Computed values

At the DFT-HSE06 level, the ($\mathrm{Be_{Si}}$–$\mathrm{F_{i}}$) defect complex in 4H-carborundum in #186 (most stable configuration of each charge state) (remark: not checked against measurements) shows a shift of the defect formation energy on -1.5% hydrostatic volume change, q = -1, Fermi level pinned at the valence band maximum of 176 meV, a shift of the defect formation energy on +1.5% hydrostatic volume change, q = -1, Fermi level pinned at the valence band maximum of -175 meV, a strain-induced shift in formation energy under -2% in-plane biaxial strain on (001), q = -1, E$_{F}$ = E$_{VBM}$ of -67 meV, a strain-induced shift in formation energy under +2% in-plane biaxial strain on (001), q = -1, E$_{F}$ = E$_{VBM}$ of -160 meV and a formation enthalpy change of the defect in charge state -1 with uniaxial loading along [100] to -1% strain, preferred orientation, Fermi energy at the valence-band edge of -78 meV.
At the rev-vdW-DF2 level, the band of the antisymmetric C-H stretch of CH3 bonded to N (the 2nd highest in wavenumber of 3 such; 2 modes per cell) at the reacting site before the step O-H* + (O)2Hf(NEtMe)2* → (O)3Hf(NEtMe)* + HNEtMe (earlier: Hf(NEtMe)4 binds at O-H and loses NEtMe as HNEtMe, then the grafted group loses NEtMe as HNEtMe to another O-H) on a-SiO$_{2}$ (4.1 OH/nm²) (cell area 1.5 nm²) (remark: one small patch, and a learned potential made the glass) shows a mean bond distance of the stretching bonds of 1.106 angstrom.
At the DD-PBE0 on HSE06 geometries level, $\mathrm{Co_{Si}}$ in disilicon dinitride oxide in #36 (charge -1, spin 2, about C1 symmetry, nucleus: Co with 1 O at 1.79 Å and 3 N at 1.88 Å, part of the defect and with the most spin) (remark: not checked against measurements) shows a ⁵⁹Co nuclear quadrupole coupling constant of 186 MHz.
At the rev-vdW-DF2 level, CH3CH2I adsorbed on Ru(0001) precovered with 1.3 dmbd per nm² (1.59 nm² cell, dmbd: 2,3-dimethylbutadiene) (remark: this method missed its lab check on clean surfaces) shows a surface binding energy of the adsorbate, E$_{b}$ (negative if bound) of -1.28 eV.
At the rev-vdW-DF2 level, the band of the rock of CH3 bonded to In and Mo (the higher in wavenumber of 2 such; one mode per cell) at the reacting site after the step InMe3 → InMe2* + Me* on adsorbate-free Mo(110) (cell area 1.1 nm²) (remark: such values missed their lab check in r2SCAN+rVV10; the product may have lower forms) shows a ν̃_harm of 594 cm^-1.
According to LAK on r²SCAN geometries, bromine-doped R3m InGaZnO$_{4}$ with a dopant concentration of 1.4×10²¹ cm⁻³ (2.78% of the oxygen sites) (Ga and Zn in different layers, q = 0 dopant with periodic images, nearest neighbors 1 Ga and 3 Zn, r2SCAN lattice of the undoped host, site point group m, no SOC) (remark: not checked against measurements) has a band velocity renormalization v/v$_{undoped}$ at the Fermi surface (corrected for Brillouin-zone folding) of 1, a Fermi-surface spectral weight of the unfolded band of 96 %, a Br contribution to the band at the Fermi level of 1.1 % and a contribution of the replaced host atom to the band at the Fermi surface before doping of 1.2 %.
At the PBEsol on HSE06 geometries level, Au on Si's site next to interstitial Li in diamond cubic Si in Fd-3m (charge 0, spin 1, about C3v symmetry, nucleus: Si with 4 Si at 2.36 Å, 5.95 Å from the atom with the most spin, mean of 6 alike) (remark: the ground state is unsure; the isotropic part lacks core polarization) shows a ²⁹Si isotropic hyperfine coupling constant of -10.9 MHz and a b(²⁹Si) (A∥ = a + 2b) of -2.10 MHz.
According to r²SCAN+rVV10, the etch step F2(g) → F (on a further Ge) + F (on the site's neighbour Ge and the site's own Ge), with the surface's Ge-Ge (the named bond) parted (the first reaction of F2 near the Ge-Ge back bond of (*Ge)2GeF2; once the site has reacted with 1 HF) on Ge(111) surface with each topmost Ge atom bonded to one H atom (1.25 nm² surface cell) has a ΔZPE_ads (before reaction) of 0.01 eV and a ΔZPE of reaction, from isolated reactants to product of 0.05 eV.
According to ωB97M-V/SMD//B3LYP-D4 with 12 explicit outer waters, [WF$_{4}$(H$_{2}$O)$_{2}$] in water (octahedral, S = 1) has a total charge on the outer waters from IAO population analysis of 0.30 e.
At the ωB97M-V/C-PCM//B3LYP-D4 with no outer waters level, the uptake of C$_{3}$H$_{2}$O$_{4}$²⁻ by [Fe(C$_{3}$H$_{2}$O$_{4}$)$_{2}$(H$_{2}$O)$_{2}$]⁻ in aqueous solution, yielding [Fe(C$_{3}$H$_{2}$O$_{4}$)$_{3}$]³⁻ + 2 H$_{2}$O (ligand, in any protonation state: malonate) (remark: the same calculation in ωB97M-V/SMD missed its lab check) shows a log10 of the association constant at 25 °C of 17.4.
According to r²SCAN on HSE06 geometries, Al on Hf's site next to N on O's site in HfO2 in Pca21 (charge +3, spin 1/2, on the O site with 3 Hf at a mean 2.10 Å, about C1 symmetry, nucleus: Hf with 7 O at 2.09 to 2.25 Å, 3.17 Å from the atom with the most spin) (remark: the electron may be partly the host's own; the isotropic part lacks core polarization) has an isotropic hyperfine coupling constant of ¹⁷⁷Hf of 13.9 MHz and a dipolar ¹⁷⁷Hf hyperfine coupling constant T (A∥ = a$_{iso}$ + 2T) of 1.31 MHz.
According to PBEsol on r²SCAN+rVV10 geometries, a short-circuited Ag(001)/KNbO$_{3}$(001)/Ag(001) capacitor with a tetragonal P4mm film (17 cation planes thick, ending in NbO2, fcc Ag strained to fit the film, started as one domain, polarity named as it started) (remark: not checked against measurements; the film split into two opposed domains, so its polarization and field are only means; sensitive to the k-mesh; carriers spilled into the film in r2SCAN+rVV10, so barriers and fields reflect a pinned band edge, not the interface; rough, as the potential in the film isn't linear) has a normal component of the electric field within the film (negative if directed against the polarisation) of 0.1 MV/cm.
At the DFT-PBEsol level, Sn-doped Sr$_{5}$Ti$_{4}$O$_{13}$ (Ruddlesden-Popper phase, 2 Ti replaced per 2 formula units) (lowest arrangement found, stress-free, space group Cc, the ideal Ruddlesden-Popper cell's axes a ≤ b) (remark: the same calculation in PBEsol on the r2SCAN+rVV10 structure missed its lab check) shows an optical dielectric constant ε$_{opt}$ (E ∥ a) of 5.32, an optical dielectric constant along the b axis of 5.32 and a cc component of the high-frequency dielectric tensor ε$_{∞}$ of 5.16.
According to DFT-r2SCAN, interstitial O atom in the vicinity of the a-HfO$_{2}$/a-InGaZnO$_{4}$ interface (1.1 Å into the amorphous InGaZnO4 from interface 1, bonded to 1 Hf + 1 O + 1 Zn at charge +2, bonded to 2 In + 1 Zn at charge -2, Fermi level at the VBM of amorphous InGaZnO4, against O2 molecules) (remark: one site in one model; includes a wider rearrangement of the stack; not checked against measurements) has an E$_{f}$ (q = +1) of 0.33 eV.
At the RPBE//rev-vdW-DF2 level, adsorbed SiI$_{3}$OCH$_{3}$ on the silicon-terminated (210) surface of HfSi (indexed with b < c < a) (remark: the same calculation in rev-vdW-DF2 missed its lab check; an adsorbate has partly split; some starts fell apart, so it may be short-lived) shows a surface binding energy of the adsorbate, E$_{b}$ (negative if bound) of -1.22 eV and a formation energy against CH$_{4}$(g), H$_{2}$O(g), SiH$_{4}$(g), HI(g) and H$_{2}$(g) of -2.38 eV.
At the PBEsol on HSE06 geometries level, the ($\mathrm{Zn_{Al}}$–$\mathrm{Vac_{Al}}$) defect complex in alpha-aluminum(III) oxide in #167 (charge -2, spin 1, about C1 symmetry, nucleus: Al with 6 O at 1.83 to 1.96 Å, 4.66 Å from the atom with the most spin) shows an e²qQ/h of ²⁷Al of -2.33 MHz and a Voronoi atomic spin population ρ of -0.002 electrons.